Computed values

Formula	Space group	Case	Theory	Result	experiment
ZnGa6SiN8	Pm	at 12 GPa	GGA-PBEsol	average volume per atom 10.5 Å^3/atom	-
MgZnSe2	P3m1	-0.8% biaxial strain in the (0001) plane	PET-OMAD-S+D3(BJ) (machine-learned potential)	average volume per atom 23.2 Å^3/atom	-
rhombohedral Al2 Bi2 Ga3 Sb3	No. 160	+2% biaxial (0001) strain at constant perpendicular cell length	PET-OMat-S (machine-learned potential)	strain-induced change in total energy 7.707 meV/atom; ⟨σ∥⟩ (tension positive) 1.858 GPa	-
TiO2	P21/c	on the lattice of ZrO2	GGA-PBE	orientationally averaged effective hole mass (harmonic average) 1.473 mₑ	unstrained TiO2 (anatase, I41/amd): hole mass = 0.8 m_e (298 K)
W2MoO9	Cmmm	+3% biaxial strain in the (001) plane	GGA-PBEsol	theoretical minimum direct energy gap 0.806 eV	-
HfSiO4	R-3m	-	GW (G₀W₀@PBE)	theoretical Eg 7.04 eV	HfSiO4 (amorphous): band gap = 6.0 eV
rhombohedral Al1 As4 Ga4 P1	No. 160	under biaxial strain of +2% in the (0001) plane	GGA-PBEsol	perpendicular strain ε⊥ along the (0001) normal -0.915 %	-
rhombohedral Co3 Ge1 Pd1 Si3	No. 146	-3.6% strain along the [0001] axis, no transverse cell relaxation	PBE+rVV10L	density of states N(E) averaged over approximately EF ± 0.2 eV 0.420 states/eV per atom	-